r2SCAN with HSE06 band edges run on Cu3NbSe2S2 (space group Cmm2), interstitial H finished: E_ZPL (hole capture, initial charge 0) = 1.25 eV, structural relaxation energy after a defect of charge 0 captures a hole = 0.73 eV, photoluminescence peak energy for radiative recombination of a valence-band hole with the defect in charge state 0 = 0.52 eV, emission FWHM at 300 K for hole capture in charge state 0 = 0.48 eV
r2SCAN with HSE06 band edges run on chalcopyrite CuGaSe2 (space group I-42d), Ga on Se's site (remark: further charges may be stable) finished: no. of unpaired electrons for defect charge 0 = 1, no. of unpaired electrons for defect charge -1 = 0.00
DFT (r2SCAN) run on quartz (SiO₂) (space group #154), complex of a S dopant on an O site and a Sn dopant on a Si site (remark: S_O–Sn_Si(+3) may not be converged) finished: metastable ε(3+/2+) − Ev = 0.39 eV
DFT (r2SCAN) run on MoMgBa₂O₆ (space group #225), (100) facet, top layer a half layer of Ba, then O, from the bulk band edges finished: CBM depth below vacuum = 1.76 eV
r2SCAN with HSE06 band edges run on BeCN₂ (space group #119), Cu dopant on a Be site finished: no. of unpaired electrons for defect charge +1 = 2, no. of unpaired electrons for defect charge 0 = 1, no. of unpaired electrons for defect charge -1 = 0.00
r2SCAN+rVV10 with HSE06 band edges run on Cd₃MgSe₄ (space group #215), Cd-on-Mg antisite, in the growth that favours it most finished: formation energy for EF in the middle of the band gap = -0.03 eV
r2SCAN+rVV10 with HSE06 band edges run on 4H-SnS2 (space group P63mc), N on S's site, site 2b at 1/3 2/3 0.38 finished: no. of unpaired electrons for defect charge +3 = 0.00, no. of unpaired electrons for defect charge +1 = 0.00, no. of unpaired electrons for defect charge 0 = 1, no. of unpaired electrons for defect charge -1 = 0.00
r2SCAN+rVV10 run on HgPF₆I (space group #1) finished: calculated minimum direct band gap with spin-orbit coupling = 2.24 eV
r2SCAN+rVV10 run on SnS₂O₆F₂ (space group #14), (100) facet, top layer O (out of SnO), then Sn (out of SnO) and O, from the bulk band edges finished: E_vac − E_VBM = 6.96 eV
r2SCAN+rVV10 with HSE06 band edges run on α-BeCl₂, Cl vacancy finished: E_ZPL (hole capture, initial charge 0) = 4.06 eV, structural relaxation energy after a defect of charge 0 captures a hole = 1.88 eV, ⟨ħω⟩ (h⁺ capture, initial q = 0) = 61 meV, lower bound on the Huang–Rhys factor S for hole capture in charge state 0 = 31.0, classical barrier for nonradiative hole capture in charge state 0 = 0.63 eV, photoluminescence peak energy for radiative recombination of a valence-band hole with the defect in charge state 0 = 2.17 eV
r2SCAN with HSE06 band edges run on PdP₂O₆ (space group #15), Pd vacancy (remark: The perfect crystal gains by a distortion that a defect or a carrier set off in another calculation, so it is probably unstable at 0 K, and these numbers are for the undistorted form) finished: ε(-/2-) − Ev = 1.90 eV, Ec − ε(-/2-) = 2.00 eV
hybrid DFT (HSE06) run on Cu2InAlSe3S (space group P1), (01-1) surface, ending in Cu over S, from the bulk band edges finished: E_vac − E_VBM = 5.96 eV
DFT (r2SCAN) run on AlZnLa₂ (space group #123), (001) facet, top layer a half layer of Zn, then La finished: perpendicular relaxation of the outermost zinc atoms away from the slab's central plane = -0.17 Å
r2SCAN with HSE06 band edges run on θ-Al₂O₃ (space group #12), C dopant on an O site, site 4i at 0.5 0 0.76 (remark: further charges may be stable) finished: no. of unpaired electrons for defect charge +4 = 0.00, no. of unpaired electrons for defect charge +3 = 1, no. of unpaired electrons for defect charge +1 = 1, no. of unpaired electrons for defect charge 0 = 0.00, no. of unpaired electrons for defect charge -1 = 1, no. of unpaired electrons for defect charge -2 = 0.00
hybrid DFT (HSE06) run on YGdO₃ (space group #62), (012) facet, top layer YO, then O, from the bulk band edges finished: E_vac − E_VBM = 5.71 eV
hybrid DFT (HSE06) run on Mg5Te4Se (space group P3m1), (10-10) surface, ending in Mg5Te3Se2 over Mg5Te5, from the bulk band edges finished: CBM depth below vacuum = 3.42 eV
DFT (r2SCAN) run on C15 Co₂Nb (space group #227), (111) facet, top layer 3 Co, then Nb finished: vacuum work function = 4.95 eV
r2SCAN+rVV10 with HSE06 band edges run on wurtzite CdSe (space group P63mc), Gd on Cd's site (remark: 4f levels left out) finished: ε(+/0) − Ev = 1.57 eV, Ec − ε(+/0) = 0.02 eV
r2SCAN+U+rVV10 run on Tl₂MnF₅·H₂O (space group #63), (010) facet, top layer 2 F, then 2 Tl finished: on-site magnetic moment μ of the outermost Mn atoms = 3.25 μB
r2SCAN with HSE06 band edges run on tetragonal TiPbO₃ (space group #99), N dopant on an O site, site 2c at 0.5 0 0.35, in the growth that favours it most finished: E_f(q = +3, EF = E_VBM) = 1.41 eV, E_f(q = +2, EF = E_VBM) = 1.74 eV, E_f(q = 0, EF = E_VBM) = 3.24 eV, E_f(q = -1, EF = E_VBM) = 3.87 eV
DFT (r2SCAN) run on L10 FePt (space group P4/mmm), dilute Ti solute (remark: it replaces Fe) finished: E_sol at the solubility limit = -0.01 eV, solute misfit volume = 2.4 Å³ per solute atom, magnetic moment m of the solute = -0.5 μB
hybrid DFT (HSE06) run on ZnCdTe₂ (space group #122), (101) facet, top layer a half layer of Te, then Zn, from the bulk band edges finished: E_vac − E_VBM = 6.14 eV
hybrid DFT (HSE06) run on Re₂CuO₈ (space group #2) finished: calculated energy band gap of an isolated layer = 3.78 eV
DFT (r2SCAN) run on Cu3Sn (space group P63/mmc), (10-11) surface, ending in 2 Cu over CuSn finished: E_surf = 1.14 J m⁻²